H at the Σ11 (113)[1-10] symmetric tilt grain boundary in fcc Cu, interstitial, 4.72 solute atoms per nm²
functional: r²SCAN
minimum H-Cu internuclear distance: 1.76 Å
Q_Bader of solute H: -0.27 e
dilation normal to the GB plane relative to the clean GB: 0.08 Å